| formula | space group | case | expt. | functional | theoretical E_gap [eV] |
|---|---|---|---|---|---|
| SrGa2S4 | Fddd | - | band gap = 4.4 eV (orthorhombic) | revPBE+D3 | 3.0 |
| calcite-type VBO₃ | - | after r2SCAN+U structural relaxation | - | HSE06 | 2.9 |